Calculated properties

WAs₂Te₂ in No. 156 by optB86b-vdW => ρ 7.62 g/cm^3, ΔE vs. competing phases 40 meV/atom
Lu₆V₃₆C₃₅ in No. 12 by r²SCAN => ρ 6.82 g/cm^3, ΔE vs. competing phases 80 meV/atom, cohesive energy 6.55 eV per atom, DOS at EF 0.35 per eV per atom
AgVWO₆ in No. 2 by r²SCAN => ρ 6.25 g/cm^3, ΔE vs. competing phases 12 meV/atom, cohesive energy 5.66 eV per atom
La3Ag4Sn4 in Immm by r²SCAN => ρ 7.86 g/cm^3, ΔE vs. competing phases -33 meV/atom, cohesive energy 3.93 eV per atom, DOS at EF 0.25 per eV per atom
La₂Co₁₄B in No. 136 by r²SCAN => ρ 8.33 g/cm^3, ΔE vs. competing phases 31 meV/atom, cohesive energy 4.77 eV per atom, DOS at EF 0.82 per eV per atom
W₇MoSe₁₆ in No. 187 by r2SCAN+rVV10 => ρ 8.86 g/cm^3, ΔE vs. competing phases 0 meV/atom, cohesive energy 5.13 eV per atom
Li₃Sc₄O₅ in No. 164 by r2SCAN+rVV10 => ρ 3.11 g/cm^3, ΔE vs. competing phases 97 meV/atom, cohesive energy 5.64 eV per atom, DOS at EF 0.29 per eV per atom
FeCo₂B₃ in No. 62 by r²SCAN => ρ 7.39 g/cm^3, ΔE vs. competing phases 43 meV/atom, cohesive energy 5.69 eV per atom, DOS at EF 0.34 per eV per atom